Simulation summary

scalar-relativistic MP2 run on isolated system of one neutral calcium atom and one neutral vanadium atom, state: lowest found, energy reference: free atoms (remark: not checked against measurements; less sure, as one determinant describes the pair poorly) finished: interatomic potential energy U(r) at r = 1.6 Å = 5.776 eV, interatomic potential energy U(r) at r = 1.8 Å = 2.837 eV, interatomic potential energy U(r) at r = 2 Å = 1.636 eV, interatomic potential energy U(r) at r = 2.2 Å = 1.043 eV
scalar-relativistic PBE0 run on isolated system of one neutral niobium atom and one neutral bismuth atom, state: lowest found, energy reference: free atoms (remark: not checked against measurements) finished: interatomic potential energy U(r) at r = 0.4 Å = 7788.2 eV, interatomic potential energy U(r) at r = 0.45 Å = 5450.8 eV, interatomic potential energy U(r) at r = 0.5 Å = 3916.0 eV, interatomic potential energy U(r) at r = 0.6 Å = 2172.0 eV, interatomic potential energy U(r) at r = 0.7 Å = 1273.9 eV, interatomic potential energy U(r) at r = 0.8 Å = 762.4 eV